tetragonal Mg4ZnIn4 (space group I4/mmm) by r2SCAN → hyperbolic window width 0.00 eV, average interband ε₂ between 800 and 2500 nm 78
Ca2ZnGa3 (space group Fmmm) by r2SCAN → volume-normalised absorption cross-section of a small spherical particle in water over 400–700 nm 25 μm²/μm³, volume-normalised absorption cross-section of a small spherical particle in water over 700–1350 nm 3.6 μm²/μm³
orthorhombic Sc6Ru5Ge (space group Immm) by r2SCAN → worst-axis resistivity scaling figure of merit ρ0 × λ 34.0 ×10⁻¹⁶ Ω m²
monoclinic LiSbP2O7 (space group P21) by r2SCAN → mean Li Bader volume 3.3 Å³, mean Sb Bader volume 17.6 Å³, mean P Bader volume 2.9 Å³, mean O Bader volume 17.3 Å³